solid Ta(C5Me5)2H3, molecular crystal, space group P21/c, 8 formula units per primitive cell by rev-vdW-DF2 => mean Ta-C bond length 2.417 Å, shortest intermolecular C-H contact 2.61 Å, shortest intermolecular H-H contact 2.09 Å, shortest intermolecular C-C contact 3.44 Å